Simulation summary

* CaLiO4V (space group I2_12_12_1), gap: own, wavelength: 589, thickness: 500: r²SCAN+U with independent particles and r²SCAN+U's gap IPA optical dielectric constant 4.11
* CoH5Sr2 (space group P4/nmm), gap: HSE06, wavelength: 589, thickness: 500: r²SCAN with independent particles and HSE06's gap IPA optical dielectric constant 6.49
* LuYO3 (space group Cm), gap: HSE06, wavelength: 589, thickness: 500: r²SCAN with independent particles and HSE06's gap IPA optical dielectric constant 3.85
* CuPSe4 (space group C2/c), gap: HSE06, wavelength: 589, thickness: 500: r²SCAN with independent particles and HSE06's gap IPA optical dielectric constant 7.46
* Bi2CuI3O2 (space group P4/nmm), gap: HSE06, wavelength: 589, thickness: 500: r²SCAN+rVV10 with independent particles and HSE06's gap IPA optical dielectric constant 6.50
* Au2BaC6CdN6 (space group P1), gap: HSE06, wavelength: 589, thickness: 500: r²SCAN with independent particles and HSE06's gap IPA optical dielectric constant 3.31
* Br3HfN3Ti2 (space group Pmmn), gap: HSE06, wavelength: 589, thickness: 500: r²SCAN+D3 with independent particles and HSE06's gap IPA optical dielectric constant 6.45
* B2BaF2O3 (space group P31m), gap: HSE06, wavelength: 589, thickness: 500: r²SCAN with independent particles and HSE06's gap IPA optical dielectric constant 2.66
* BF4Rb (space group I4_1/amd), gap: HSE06, wavelength: 280, thickness: 500: r²SCAN with independent particles and HSE06's gap IPA optical dielectric constant 1.87
* TlSbTe2 (space group R-3m), gap: HSE06, wavelength: 589, thickness: 500: r²SCAN+rVV10 with independent particles and HSE06's gap IPA optical dielectric constant 29.78
* Li3Mn2O5 (space group P-1), gap: HSE06, wavelength: 589, thickness: 500: r²SCAN+U with independent particles and HSE06's gap IPA optical dielectric constant 5.20
* Fe3O6V (space group R3), gap: HSE06, wavelength: 589, thickness: 500: r²SCAN+U with independent particles and HSE06's gap IPA optical dielectric constant 5.96